HSE06 predicts that Ag₂SnTe₂ [C2/c] has a computed direct band gap of 0.63 eV, a computed fundamental gap including spin–orbit effects of 0.56 eV and a computed minimum vertical band gap in the presence of SOC of 0.61 eV.
r2SCAN+rVV10 predicts that MgSb3 [Pmm2] has a real part of the dielectric function at 633 nm of 3.9 and an imaginary part of the dielectric function at 633 nm of 23.